Computed values

Calculations on an O atom (neighbours Ga at 1.92 Å (which has 4 O), In at 2.23 Å (4 O), In at 2.23 Å (6 O); 3.18 Å from the defect) at an O vacancy holding one H (charge 0; as H on metal; the missing O was bonded to 1 In and 2 Ga; nearest metals In at 1.5 Å, Ga at 1.8 Å, Zn at 2.3 Å, Ga at 2.8 Å and Zn at 3.7 Å) in amorphous 1:2:1 indium-gallium-zinc oxide with LAK on r²SCAN geometries (remark: a learned potential made the glass; this form is never the stable one in HSE06) yield a net s spin on the atom (in its PAW sphere) of 0.005 electrons and a net p spin on the atom (in its PAW sphere) of 0.086 electrons.
Calculations on the gas-phase reaction SiH2Br2 + HF → SiHFBr2 + H2 with ωB97M(2)//PBE0-D3(BJ) (remark: not checked against measurements; the barrier from the reactants' complex may be much higher) yield an activation enthalpy at 298 K (one step, from separated reactants) of 132.5 kJ/mol.
With B2GP-PLYP-D3(BJ)//ωB97X-D3(BJ), we obtain for the dissociative (e,2e) reaction of gas-phase SiH₂BrI leading to neutral SiH₂I and the Br⁺ ion (remark: not checked against measurements) a thermochemical threshold energy at 0 K of 15.48 eV.
Calculations on a PKA on the O sublattice of Si₂N₂O (disilicon dinitride oxide) (sinoite structure, c < b < a, PKA bonded to 2 Si, 200-atom supercell, 0 K, recoil away from a neighbor about 3° off their bond axis, 29° from the direction to a bonded neighbor, 99° from the c axis, impact parameter 0.5 Å with the N atom 2.7 Å ahead) with r²SCAN molecular dynamics (remark: this method missed its lab check in oxides; from the kinematics of one head-on collision with a free atom) yield a minimum H ion energy to give the threshold recoil (for any lasting damage) of 88.3 eV, a minimum He ion energy to give the threshold recoil (for any lasting damage) of 30.8 eV, a minimum B ion energy to give the threshold recoil (for any lasting damage) of 20.5 eV, a minimum F ion energy to give the threshold recoil (for any lasting damage) of 19.8 eV, a minimum Ar ion energy to give the threshold recoil (for any lasting damage) of 24.1 eV and a minimum As ion energy to give the threshold recoil (for any lasting damage) of 34.0 eV.